Calculated properties

Task: estimate the r²SCAN result for TlSrVO4 (space group P212121).
Answer: square root of the per-axis mean-square displacement (MSD) of Tl at 298 K 0.120 angstrom, square root of the per-axis mean-square displacement (MSD) of Sr at 298 K 0.095 angstrom, square root of the per-axis mean-square displacement (MSD) of V at 298 K 0.080 angstrom and square root of the per-axis mean-square displacement (MSD) of O at 298 K 0.115 angstrom

Q: What does r²SCAN+rVV10 give for HgCd2Te3 (space group Cc)?
A: The square root of the per-axis mean-square displacement (MSD) of Hg at 298 K is 0.194 angstrom, the square root of the per-axis mean-square displacement (MSD) of Cd at 298 K is 0.164 angstrom and the square root of the per-axis mean-square displacement (MSD) of Te at 298 K is 0.143 angstrom.

Q: What does r²SCAN give for Mg4HgS5 (space group R3m)?
A: The square root of the per-axis mean-square displacement (MSD) of Mg at 298 K is 0.116 angstrom, the square root of the per-axis mean-square displacement (MSD) of Hg at 298 K is 0.184 angstrom and the square root of the per-axis mean-square displacement (MSD) of S at 298 K is 0.118 angstrom.

Task: estimate the r²SCAN+U result for Mg2MnNbO6 (space group P1).
Answer: square root of the per-axis mean-square displacement (MSD) of Mg at 298 K 0.074 angstrom, square root of the per-axis mean-square displacement (MSD) of Mn at 298 K 0.061 angstrom, square root of the per-axis mean-square displacement (MSD) of Nb at 298 K 0.057 angstrom and square root of the per-axis mean-square displacement (MSD) of O at 298 K 0.073 angstrom

Task: estimate the r²SCAN result for LaZn2PN4 (space group I-42m).
Answer: square root of the per-axis mean-square displacement (MSD) of La at 298 K 0.069 angstrom, square root of the per-axis mean-square displacement (MSD) of Zn at 298 K 0.073 angstrom, square root of the per-axis mean-square displacement (MSD) of P at 298 K 0.055 angstrom and square root of the per-axis mean-square displacement (MSD) of N at 298 K 0.072 angstrom

Task: estimate the r²SCAN+rVV10 result for MoO3-II (space group P21/m).
Answer: square root of the per-axis mean-square displacement (MSD) of Mo at 298 K 0.069 angstrom and square root of the per-axis mean-square displacement (MSD) of O at 298 K 0.098 angstrom

Q: What does r²SCAN give for Cu2ZnSiTe2Se2 (space group Fmm2)?
A: The square root of the per-axis mean-square displacement (MSD) of Cu at 298 K is 0.126 angstrom, the square root of the per-axis mean-square displacement (MSD) of Zn at 298 K is 0.121 angstrom, the square root of the per-axis mean-square displacement (MSD) of Si at 298 K is 0.092 angstrom, the square root of the per-axis mean-square displacement (MSD) of Te at 298 K is 0.097 angstrom and the square root of the per-axis mean-square displacement (MSD) of Se at 298 K is 0.097 angstrom.

Task: estimate the r²SCAN result for AgCuHgSiS4 (space group I-4).
Answer: square root of the per-axis mean-square displacement (MSD) of Ag at 298 K 0.164 angstrom, square root of the per-axis mean-square displacement (MSD) of Cu at 298 K 0.139 angstrom, square root of the per-axis mean-square displacement (MSD) of Hg at 298 K 0.156 angstrom, square root of the per-axis mean-square displacement (MSD) of Si at 298 K 0.091 angstrom and square root of the per-axis mean-square displacement (MSD) of S at 298 K 0.109 angstrom

Q: What does r²SCAN+rVV10 give for MgHg2S3 (space group Cmc21)?
A: The square root of the per-axis mean-square displacement (MSD) of Mg at 298 K is 0.129 angstrom, the square root of the per-axis mean-square displacement (MSD) of Hg at 298 K is 0.183 angstrom and the square root of the per-axis mean-square displacement (MSD) of S at 298 K is 0.133 angstrom.

Q: What does r²SCAN+rVV10 give for Cu2Ga2Te3S (space group C2)?
A: The square root of the per-axis mean-square displacement (MSD) of Cu at 298 K is 0.122 angstrom, the square root of the per-axis mean-square displacement (MSD) of Ga at 298 K is 0.103 angstrom, the square root of the per-axis mean-square displacement (MSD) of Te at 298 K is 0.096 angstrom and the square root of the per-axis mean-square displacement (MSD) of S at 298 K is 0.097 angstrom.

Task: estimate the r²SCAN result for BaRuSbO6 (space group P312).
Answer: square root of the per-axis mean-square displacement (MSD) of Ba at 298 K 0.096 angstrom, square root of the per-axis mean-square displacement (MSD) of Ru at 298 K 0.071 angstrom, square root of the per-axis mean-square displacement (MSD) of Sb at 298 K 0.071 angstrom and square root of the per-axis mean-square displacement (MSD) of O at 298 K 0.094 angstrom

Q: What does r²SCAN+U give for LiCrP2O7 (space group P21)?
A: The square root of the per-axis mean-square displacement (MSD) of Li at 298 K is 0.121 angstrom, the square root of the per-axis mean-square displacement (MSD) of Cr at 298 K is 0.063 angstrom, the square root of the per-axis mean-square displacement (MSD) of P at 298 K is 0.066 angstrom and the square root of the per-axis mean-square displacement (MSD) of O at 298 K is 0.089 angstrom.

Task: estimate the r²SCAN result for Na3VO4·3H2O (space group R3).
Answer: square root of the per-axis mean-square displacement (MSD) of Na at 298 K 0.123 angstrom, square root of the per-axis mean-square displacement (MSD) of V at 298 K 0.084 angstrom, square root of the per-axis mean-square displacement (MSD) of O at 298 K 0.112 angstrom and square root of the per-axis mean-square displacement (MSD) of H at 298 K 0.156 angstrom

Q: What does r²SCAN give for Eu(CH3ON)2(HCO2)3 (space group C2)?
A: The square root of the per-axis mean-square displacement (MSD) of N at 298 K is 0.185 angstrom, the square root of the per-axis mean-square displacement (MSD) of H at 298 K is 0.275 angstrom, the square root of the per-axis mean-square displacement (MSD) of Eu at 298 K is 0.099 angstrom, the square root of the per-axis mean-square displacement (MSD) of C at 298 K is 0.154 angstrom and the square root of the per-axis mean-square displacement (MSD) of O at 298 K is 0.155 angstrom.

Task: estimate the r²SCAN+rVV10 result for CuGaTe2 (space group R3m).
Answer: square root of the per-axis mean-square displacement (MSD) of Cu at 298 K 0.131 angstrom, square root of the per-axis mean-square displacement (MSD) of Ga at 298 K 0.116 angstrom and square root of the per-axis mean-square displacement (MSD) of Te at 298 K 0.108 angstrom

Q: What does r²SCAN+U give for MgTi2VO6 (space group R3)?
A: The square root of the per-axis mean-square displacement (MSD) of Mg at 298 K is 0.070 angstrom, the square root of the per-axis mean-square displacement (MSD) of Ti at 298 K is 0.060 angstrom, the square root of the per-axis mean-square displacement (MSD) of V at 298 K is 0.061 angstrom and the square root of the per-axis mean-square displacement (MSD) of O at 298 K is 0.070 angstrom.